Calculated properties

crystal; case; functional; remark; log10 of the site-normalized net reaction rate in s⁻¹ at 150 °C, with competing channels neglected; log10 of the site-normalized net reaction rate in s⁻¹ at 250 °C, with competing channels neglected; log10 of the site-normalized net reaction rate in s⁻¹ at 350 °C, with competing channels neglected; log10 of the site-normalized net reaction rate in s⁻¹ at 450 °C, with competing channels neglected
2×1-reconstructed Si(100) with both atoms of each dimer terminated by one H apiece; reaction Si-H* + HfCp(NMe2)3 → Si-NMe2* + HfH(C5H5)(NMe2)2 (HfCp(NMe2)3 = (cyclopentadienyl)tris(dimethylamido)hafnium), 1.18 nm² periodic slab, gas held at 10 Pa; transition-state theory on ωB97M-V//r²SCAN+rVV10; "r2SCAN+rVV10 missed its lab check on sticking probabilities; a lower path may exist; with estimated vibrations"; -7.7; -6.7; -6.0; -5.4